DFT results

monoclinic ZrO2 in P2_1/c, Zr-site Sn, spin-polarized, total moment 1 μB at charge state -1 and 0 μB at charge state -2 | hybrid DFT (HSE06) (remark: one charge is never the lowest (negative U); the host also self-traps holes; such energies were too low in their lab check) | vertical PL energy, valence band hole captured by the defect at q = -2: 2.97 eV | vertical photoionization energy for hole emission from charge state -1: 5.14 eV
α-cristobalite SiO2(101) with 4.9 single silanols per nm², surface O atom (bonded to Si, and to Hf of the adsorbate; 0.4 Å below the adsorbate-free surface's top heavy atom) beside the adsorbed product of the step O-Hf(NEtMe)3* + HCOOH → O-Hf(NEtMe)2(O2CH)* + HNEtMe (earlier: Hf(NEtMe)4 binds at O-H and loses NEtMe as HNEtMe), coverage 0.61 per nm² | r²SCAN on r²SCAN+rVV10 geometries (remark: the product may have lower forms) | Bader charge on O in the ground state: -1.46 e | final-state Bader charge of O, including the core-hole charge: -0.83 e
O interstitial near the Si(001) interface with HfO2, 0.7 Å into the Si from interface 1, the upper (001) face of Si against HfO2, bonded to 2 Si at charge 0, bonded to 1 Hf + 2 Si at charge -2 | hybrid DFT (HSE06) (remark: one site in one model) | total spin magnetisation in charge state -1: 1 μB | shortest bond length of the O atom, to Si, charge state -1: 1.622 angstrom | Q(O) from IAO analysis, charge state -1: -0.89 e | largest atomic Hirshfeld spin population, on Si, charge state -1: 0.43 μB
H_i in a-In-Sn-Zn-O (In:Sn:Zn = 1:1:1) | DD-PBE0 (remark: a learned potential made the glass; not checked against measurements; some of its traps are shallow in r2SCAN, and may ionise in a larger cell) | standard deviation over samples of the +1/-1 occupancy level, each charge at its most stable site: 0.22 eV
monoclinic HfO2 in P21/c, C on O's site next to interstitial Li, charge 0, spin 1/2, on the O site with 4 Hf at a mean 2.20 Å, about C1 symmetry, nucleus: C with 1 Li at 2.09 Å and 4 Hf at 2.17 to 2.31 Å, part of the defect and with the most spin | hybrid DFT (HSE06) | smallest-magnitude principal component of the carbon-13 HFC tensor: -27.7 MHz | ¹³C hyperfine principal value A_2 (intermediate in magnitude): -28.8 MHz | ¹³C hyperfine tensor eigenvalue with the largest absolute value: 147 MHz | core-polarization contribution to the ¹³C isotropic hyperfine coupling constant: -67.2 MHz
a-InGaZnO (In:Ga:Zn = 2:3:1), Ga atom (bonded to 4 O; 2.80 Å from the defect) at interstitial H (charge -1; as H on metal; nearest metals Ga at 1.7 Å, In at 2.2 Å, Ga at 2.8 Å, Zn at 2.9 Å and In at 3.0 Å) | HSE06 on r²SCAN geometries (remark: such values missed their lab check; a learned potential made the glass; usually not the lowest form at this charge; includes a lasting rearrangement of the glass) | C_Q (e²qQ/h) of ⁷¹Ga: 13.5 MHz
reaction O2* → 2 O* on Ru(10-15) precovered with 0.6 cymene per nm², 1.69 nm² cell, cymene: p-cymene | rev-vdW-DF2 (remark: this method missed its lab check on clean surfaces' barriers; the search may have missed a lower arrangement of the layer; the clean surface's value is doubtful; the clean surface's cell may differ in width) | change in transition-state energy from the clean surface, with both energies relative to the gas: 0.03 eV
HfSiO4 in I4_1/amd, Hf-site Mn, charge 0, spin 3/2, about C2v symmetry, nucleus: Mn with 6 O at 1.91 to 2.11 Å, part of the defect and with the most spin | hybrid DFT (HSE06) (remark: not checked against measurements) | C_Q(⁵⁵Mn): -32.5 MHz | η: 0.66
shorted metal/AlN/metal structure ((0001)-oriented wurtzite film, Ru(0001) electrodes), 8 cation planes thick, hcp Ru strained to fit the film, abrupt single-domain model, with 1/3 H added for each outermost cation at its top interface, at the bottom electrode | LDA on r²SCAN+rVV10 geometries (remark: the same calculation in r2SCAN+rVV10 missed its lab check; sensitive to the k-mesh; includes any change in the interface's bonding) | n-type Schottky barrier for P away from the electrode relative to P toward it: -0.22 eV
amorphous In-Zn oxide (In:Zn = 5:1), In atom (bonded to 6 O; 3.26 Å from the defect) at interstitial H (charge -1; as a hydroxyl; nearest metals Zn at 2.5 Å, In at 2.7 Å, In at 2.9 Å, In at 2.9 Å and In at 3.1 Å) | DFT (r2SCAN) (remark: such values missed their lab check, which had only other elements; a learned potential made the glass; it may ionize in a larger cell; metals trap two of the electrons, and in HSE06 such forms are almost never as stable as charge +1; includes a lasting rearrangement of the glass) | ¹¹⁵In nuclear quadrupole coupling constant (C_Q): -214 MHz | quadrupole asymmetry parameter η: 0.83
Pt in Fm-3m, W on Pt's site at the top of the slip by 1/6[11-2] on (111) | RPBE on r²SCAN geometries (remark: not checked against measurements; the reference site may not be converged) | E_seg at the site nearest the fault plane, negative for binding: -0.027 eV | E_seg at the most stable site near the fault, negative for binding: -0.040 eV
hydroxylated β-Ga2O3(010), with 5.8 terminal OH and 5.8 bridging OH per nm², C atom (in C2H6GaO; bonded to 3 H and C) of the adsorbed product of the step O-GaEt2* + H2O → O-GaEt(OH)* + C2H6 (earlier: GaEt3 binds at O-H and loses Et as C2H6), coverage 0.73 per nm² | r²SCAN ΔSCF on r²SCAN+rVV10 geometries (remark: not checked against measurements; the product may have lower forms) | ΔE_B(C 1s) relative to C bound to 3 H and C in the free Ga(C2H5)3 molecule: -0.29 eV | initial-state part of the C 1s shift (relative to C bonded to 3 H and C in gaseous GaEt3): 0.63 eV | core-hole screening (final-state) term of the C 1s binding energy shift w.r.t. C with 3 H and one C neighbors in gas-phase TEGa: -0.92 eV
shorted FeCAP made of (001)-oriented Pca21 Hf0.5Zr0.5O2 and (111)-oriented, titanium-terminated TiN electrodes, 8 cation planes thick, ordered alloy, rock-salt TiN strained to fit the film, single domain, polarization counted from cubic fluorite, with Sn in place of all the outermost cations at its top interface, polarized toward the top interface, planes counted from the interface that the polarization points away from | r²SCAN+rVV10 (remark: not checked against measurements; an interface reacted) | mean Bader charge per cation in cation plane 1: 2.23 e | mean Bader charge per cation in cation plane 2: 2.66 e | mean Bader charge per cation in cation plane 3: 2.67 e | mean Bader charge per cation in cation plane 4: 2.67 e | mean Bader charge per cation in cation plane 5: 2.67 e | mean Bader charge per cation in cation plane 6: 2.67 e
elementary step SiH2F* + * → SiHF* + H* on Ir(100) | harmonic transition-state theory on r²SCAN+rVV10//rev-vdW-DF2 (remark: the same calculation in rev-vdW-DF2 missed its lab check on barriers; no saddle, as the path falls straight to the products; a reactant or product has no intact minimum) | log₁₀(k_−1/s⁻¹), reverse step, per site with θ = 1 for each reacting adsorbate, T = 300 °C: -1.2
amorphous In-Ga-Zn oxide (In:Ga:Zn = 2:1:3), Zn atom (bonded to 4 O; 2.70 Å from the defect) at an O vacancy holding two H (charge +2; as one H on metal and a hydroxyl; the missing O was bonded to 1 Ga and 3 Zn; nearest metals Zn at 1.9 Å, Zn at 2.0 Å, Zn at 2.3 Å, Ga at 3.1 Å and Zn at 3.4 Å) | DFT (r2SCAN) (remark: not checked against measurements; a learned potential made the glass; without the cell's charged background, about 0.2 eV higher per unit of positive charge; with the core hole its sign may differ) | Zn 1s BE shift (initial state only) vs. mean Zn BE of the defect-free film: 0.15 eV | initial-state Zn 1s core-level binding energy shift relative to the same atom in the defect-free structure: 0.23 eV
OH⁻ attack on cluster-modeled low-k organosilicate (Si(OH)3-CH3) in water with Si-C bond rupture, 1 extra explicit H2O, etchant concentration 1 mol/L, stepwise via adduct | PBE0-D3(BJ)/SMD//B3LYP-D4 (remark: this method missed its lab check; with so few waters the separated reactants lie too high, so the etchant seems too reactive) | complexation free energy at 25 °C (reactant complex minus separated reactants): -17.2 kJ/mol | activation free energy ΔG‡ from the isolated reactants to TS1 at 25 °C (H transfer with formation of the Si-O bond): 35.5 kJ/mol | ΔG(separated reactants → intermediate adduct) at 25 °C: 16.3 kJ/mol | ΔG(25 °C) for separated reactants → TS2 (2 H transfers accompanying Si–C cleavage): 100.3 kJ/mol | G_rel of the product complex (25 °C, reference: infinitely separated reactants): -107.3 kJ/mol
amorphous oxide of Ga and Zn in the atomic ratio 1:1, Ga atom (bonded to 4 O at 1.83 to 1.88 Å) (the lower in coupling of 2 such), defect-free quenched configuration #8 | LAK on r²SCAN geometries (remark: such values missed their lab check; a learned potential made the glass) | C_Q (e²qQ/h) of ⁷¹Ga: -8.1 MHz
OsSi in Pm-3m, isolated [110] wire in vacuum, 1.18 nm in diameter,, 36 atoms/cell, cell formula Os18Si18, 300 K, I ∥ wire axis | DFT (r2SCAN) (remark: not checked against measurements; magnetic here, unlike the bulk, perhaps spuriously; functionals differ widely on its moments; its moments gain little, and may vanish with more k-points) | ballistic conductance at -0.2 eV relative to the Fermi level: 6.60 G₀ | ballistic conductance at -0.1 eV relative to the Fermi level: 7.75 G₀ | ballistic conductance at +0.1 eV relative to the Fermi level: 6.98 G₀ | ballistic conductance at +0.2 eV relative to the Fermi level: 6.90 G₀
MoP in P-6m2, free-standing 3.02 nm thick (0001) film, 19 atomic layers, both faces Mo-terminated, with 5.5 O atoms/nm² adsorbed in an ordered layer on the top face | RPBE on rescaled r²SCAN geometries (remark: not checked against measurements) | adsorption energy per O atom relative to ½ O2 (negative = bound, no ZPE): -3.82 eV
Ge on Ga's site with added H near the interface of Si3N4 on the polar faces of GaN, Ga-face GaN(0001)/Si3N4, interface no. 1, 3.2 Å on the GaN side | hybrid DFT (HSE06) (remark: one site in one model; the passivant doesn't stay bonded at the defect; not checked against measurements) | final-minus-initial energy of the passivation reaction, exchanging atoms with molecular H2, at E_F = E_v + E_g/2 of GaN: 0.70 eV
amorphous oxide of In and Ga in the atomic ratio 1:2, O atom (bonded to 1 In and 2 Ga; 3.63 Å from the defect) at an O vacancy holding two H (charge +2; as one H on metal and a hydroxyl; the missing O was bonded to 3 Ga; nearest metals Ga at 1.8 Å, Ga at 2.3 Å, Ga at 2.7 Å, Ga at 3.0 Å and Ga at 3.0 Å) | DFT (r2SCAN) (remark: such values missed their lab check; a learned potential made the glass) | ¹⁷O NMR quadrupolar coupling parameter C_Q: 6.03 MHz | quadrupole asymmetry parameter η: 0.34
Si3H8* on Ni/Si-terminated NiSi(111) bearing 1.9 pre-adsorbed 1-dimethylamino-2-propoxide (dmap) ligands per nm², 1.54 nm² cell, dmap: 1-dimethylamino-2-propoxide | optB88-vdW//rev-vdW-DF2 (remark: the same calculation in rev-vdW-DF2 missed its lab check on clean surfaces; an adsorbed state may be short-lived; it may split as it lands; the layer has a lower arrangement that the search missed; the clean surface's cell may differ in width) | weakening of adsorption relative to the clean surface (positive if weaker): -0.30 eV
alpha-Al2O3, Al-site Zr adjacent to O-site F, charge -1, spin 1/2, about C1 symmetry, nucleus: O with 4 Al at 1.88 to 1.98 Å, 3.3 Å from the atom with the most spin | hybrid DFT (HSE06) | ¹⁷O HFC principal value A_ii (lowest in magnitude): -34.5 MHz | ¹⁷O HFC principal value A_ii (second largest in magnitude): -34.7 MHz | ¹⁷O HFC principal value A_ii (greatest in magnitude): -49.6 MHz | core contribution to the ¹⁷O Fermi contact term: 3.39 MHz
4H-SiC(11-20) surface covered with nitrided SiO2, Si atom (bonded to 4 O at 1.60 to 1.64 Å; 6.1 Å from the defect's centre; 3.5 Å into the amorphous SiO2 from the other interface) at interstitial H (charge +1; 3.1 Å into the amorphous SiO2 from the interface) in a stack | r²SCAN ΔSCF on HSE06 geometries (remark: atoms' shifts narrowly missed their lab check; one small model of the interface; the frozen core made Si's shifts 12% too large in test molecules; includes this model's interface dipole) | Si 2p CLS vs. the mean BE inside defect-free 4H-SiC: 3.43 eV
rock-salt MgO, O-site N adjacent to O-site N, charge +1, spin 1/2, about D2h symmetry, nucleus: O with 6 Mg at 1.95 to 2.14 Å, 3.16 Å from the atom with the most spin, mean of 4 alike | hybrid DFT (HSE06) (remark: this charge is never the stable one) | ¹⁷O isotropic hyperfine coupling constant: 0.68 MHz | ¹⁷O dipolar hyperfine coupling T (A∥ = a_iso + 2T): -0.13 MHz | ¹⁷O nuclear quadrupole coupling e²Qq/h: 0.58 MHz | η: 0.53 | N↑ − N↓ in the atom's Voronoi cell: -0.001 electrons
WC in P-6m2, Cl bound to the C vacancy, Cl coordination: 6 W + 8 C | r²SCAN+rVV10 on rescaled r²SCAN geometries (remark: not checked against measurements; the small cell strains the interstitial, raising its energy) | vacancy trapping energy of interstitial chlorine neglecting zero-point energy (positive when trapping is favorable): 7.97 eV | E_b(Cl–vacancy) for interstitial Cl (positive = bound, incl. r²SCAN ZPE): 7.96 eV
(111)-oriented TiN with one NH on every N site of the next growth layer, Ti atom (in C9H21O3Ti; bonded to 3 O, and to N of the surface) of the adsorbed product of the step N-H* + Ti(OiPr)4 → N-Ti(OiPr)3* + iPrOH, coverage 1.08 × 10¹⁴ cm⁻² | RPBE ΔSCF on r²SCAN+rVV10 geometries (remark: not checked against measurements; an idealized termination; the product may have lower forms; less sure for a transition metal in a compound) | core-level Ti 2p3/2 binding-energy shift (relative to Ti bonded to 4 O in gaseous Ti(OiPr)4, after adding the adsorbate-free surface's work function): -3.63 eV
GaSb (F-43m) with 6.25% of the Sb atoms replaced by Se (1.1×10²¹ cm⁻³), periodically repeated neutral impurity, at the pure host's r2SCAN+rVV10 lattice constants, SOC not included | LAK on r²SCAN geometries (remark: the same calculation in HSE06 missed its lab check) | band-filling shift of the absorption edge for as many electrons in the rigid bands of the dopant-free host: 0.619 eV | Drude effective mass of the dopant-free host with as many conduction electrons, modelled with rigid bands: 0.212 m₀ | unscreened intraband plasma energy ħω_p of the dopant-free host with the Fermi level rigidly shifted to the same electron density: 2.68 eV
diffusion of the interstitial O along the coincidence interface of Al3Sc(111) with N-terminated wurtzite AlN(000-1), matched at 4:13 surface cells, rotated by 13.9°, AlN strained by 3.2% and 3.2% | RPBE (remark: the same calculation in r2SCAN missed its lab check; an idealized interface) | E_seg relative to the same defect in bulk Al3Sc (negative = bound): -1.64 eV
reaction MoF6(g) + 3/2 SiHCl3(g) + 3/2 H2(g) → Mo(s) + 3/2 SiF4(g) + 9/2 HCl(g) | rev-vdW-DF2 (remark: this method missed its lab check, putting depositions too far uphill) | reaction energy from total electronic energies: -2.66 eV | free energy of reaction, ΔG_r, at 200 °C and a partial pressure of 1 bar for each gas: -3.95 eV | free energy of reaction, ΔG_r, at 300 °C and a partial pressure of 1 bar for each gas: -4.22 eV | free energy of reaction, ΔG_r, at 400 °C and a partial pressure of 1 bar for each gas: -4.48 eV
Al(C2H5)3 adsorbed on Al/Ru-terminated RuAl(110) | r²SCAN+rVV10//rev-vdW-DF2 (remark: the same calculation in rev-vdW-DF2 missed its lab check on binding energies; the slab's lower magnetic state isn't used) | free energy of adsorption with harmonic vibrational contributions at 200 °C and 10 Pa: -1.28 eV | free energy of adsorption with harmonic vibrational contributions at 300 °C and 10 Pa: -0.96 eV | free energy of adsorption with harmonic vibrational contributions at 400 °C and 10 Pa: -0.64 eV
AlN(0001) with 3/4 ML of F (1 ML = one per top-layer Al atom), surface F atom (bonded to Al; 0.1 Å below the adsorbate-free surface's top heavy atom; one of 5 alike) beside intact adsorbed HNMe2, coverage 1.00 × 10¹⁴ cm⁻² | r²SCAN+rVV10 (remark: the slab has an unscreened polarization field; a bond of the surface opens) | F–Al bond length: 1.66 angstrom